First-principles data

* NiSi₂ [No. 225], Ir hopping between interstitial positions: RPBE on r²SCAN geometries (remark: not checked against measurements) barrier to long-range 3D migration 3.02 eV, formation energy of the highest transition state for Ir migration, referenced to bulk Ir 3.12 eV
* diffusion of the interstitial F along the (114)[1-10] symmetric tilt grain boundary in C11b MoSi2: RPBE (remark: not checked against measurements; some host atoms leave their sites in the lowest form) migration barrier E_m, [11̄0] direction 1.85 eV, migration barrier E_m, [221̄] direction 1.85 eV, minimum migration barrier over directions, relative to the bulk value 1.56 eV, migration barrier in the easiest direction minus the bulk's, plus the segregation energy -1.67 eV
* Pd2Si [P-62m], Os migration by the vacancy mechanism, on Pd's site, paired with a vacancy of Pd: r2SCAN (remark: not checked against measurements; activation energies built on it missed their lab check) activation energy for migration in the [001] direction 1.52 eV, upper-bound activation energy for migration in three dimensions 1.86 eV, energy of the highest solute–vacancy exchange transition state above the lowest-energy solute–vacancy pair 1.52 eV
* WC [No. 187], Sn diffusion via vacancies, replacing carbon, with a carbon-site vacancy as its partner: RPBE on r²SCAN geometries (remark: not checked against measurements; an upper bound; activation energies built on it missed their lab check) E_m in the (001) plane 3.69 eV, upper-bound activation energy for migration in three dimensions 5.22 eV, energy of the highest solute–vacancy exchange transition state above the lowest-energy solute–vacancy pair 3.13 eV
* ZrB₂ [No. 191], Au diffusion via vacancies, replacing zirconium, with a zirconium-site vacancy as its partner: RPBE on r²SCAN geometries (remark: not checked against measurements; activation energies built on it missed their lab check) E_m in the (001) plane 4.64 eV, upper-bound activation energy for migration in three dimensions 7.87 eV, energy of the highest solute–vacancy exchange transition state above the lowest-energy solute–vacancy pair 4.64 eV
* Al₂Au [No. 225], In diffusion via vacancies, replacing aluminum, with an aluminum-site vacancy as its partner: r2SCAN (remark: not checked against measurements; activation energies built on it missed their lab check) barrier to long-range 3D migration 1.10 eV, energy of the highest solute–vacancy exchange transition state above the lowest-energy solute–vacancy pair 0.84 eV
* ZrSi₂ [No. 63], Ir diffusion via vacancies, Zr-site substitution with a V_Zr partner, c < a < b setting: optB86b-vdW on r²SCAN geometries (remark: not checked against measurements; an upper bound; activation energies built on it missed their lab check) activation energy for migration in the [100] direction 3.64 eV, upper bound on E_m for in-plane migration in (010) 3.83 eV, energy of the highest solute–vacancy exchange transition state above the lowest-energy solute–vacancy pair 1.96 eV
* AlV₂C [No. 194], Os diffusion via vacancies, replacing aluminum, with an aluminum-site vacancy as its partner: optB86b-vdW on r²SCAN geometries (remark: not checked against measurements; activation energies built on it missed their lab check) E_m in the (001) plane 1.26 eV, energy of the highest solute–vacancy exchange transition state above the lowest-energy solute–vacancy pair 1.26 eV
* Ti₂N [No. 136], Sc diffusion via vacancies, replacing titanium, with a titanium-site vacancy as its partner: PBEsol on r²SCAN geometries (remark: not checked against measurements; activation energies built on it missed their lab check) barrier to long-range 3D migration 2.36 eV, energy of the highest solute–vacancy exchange transition state above the lowest-energy solute–vacancy pair 1.63 eV
* TiSi₂ [No. 70], vanadium hopping between interstitial positions, a is the shortest and c the longest lattice vector: optB86b-vdW on r²SCAN geometries (remark: not checked against measurements) barrier to long-range 3D migration 0.63 eV, formation energy of the highest transition state for V migration, referenced to bulk V 3.13 eV
* AlRh [No. 221], W diffusion via vacancies, replacing rhodium, with a rhodium-site vacancy as its partner: PBEsol on r²SCAN geometries (remark: not checked against measurements; activation energies built on it missed their lab check) barrier to long-range 3D migration 3.68 eV, energy of the highest solute–vacancy exchange transition state above the lowest-energy solute–vacancy pair 3.68 eV
* Mo₂C [No. 60], Si diffusion via vacancies, replacing molybdenum, paired with a molybdenum vacancy, with a < c < b: HSE06 on r²SCAN geometries (remark: not checked against measurements; a hybrid on so coarse a k-mesh is unreliable in a metal; activation energies built on it missed their lab check) activation energy for migration in the [001] direction 3.20 eV, energy of the highest solute–vacancy exchange transition state above the lowest-energy solute–vacancy pair 3.20 eV
* Ir [No. 225], Sc diffusion via vacancies, replacing iridium, with an iridium-site vacancy as its partner: r2SCAN (remark: not checked against measurements) barrier to long-range 3D migration 2.51 eV, energy of the highest solute–vacancy exchange transition state above the lowest-energy solute–vacancy pair 1.13 eV, impurity–vacancy binding energy (positive if attractive) -0.01 eV
* RhSi [No. 62], In hopping between interstitial positions, lattice parameters b < a < c: PBEsol on r²SCAN geometries (remark: not checked against measurements) activation energy for migration in the [010] direction 2.13 eV, barrier to long-range 3D migration 2.20 eV, formation energy of the highest transition state for In migration, referenced to bulk In 5.99 eV
* cubic Y2O3 [Ia-3], Ru migration by the interstitial mechanism, path: the lowest for long-range travel, charge +1: HSE06 (remark: a change of spin could lower the barrier; not checked against measurements) migration energy 2.46 eV, activation volume for migration (positive when the barrier increases with pressure) 4.6 Å^3
* AlIr [No. 221], Ti diffusion via vacancies, replacing iridium, with an iridium-site vacancy as its partner: optB86b-vdW on r²SCAN geometries (remark: not checked against measurements; an upper bound; activation energies built on it missed their lab check) barrier to long-range 3D migration 4.50 eV, energy of the highest solute–vacancy exchange transition state above the lowest-energy solute–vacancy pair 2.28 eV